Calculations on an unsupported (111) nanosheet comprising 5 cationic layers of m-Hf₀.₅Zr₀.₅O₂ (P21/c) (Hf and Zr alternate layer by layer, nitrogen incorporated on each face as 1 × (2 N for 3 O) per 49 Å²) with r2SCAN on r2SCAN+rVV10 geometries (remark: not checked against measurements) yield a magnitude of the difference between its faces' vacuum levels of 0.04 eV.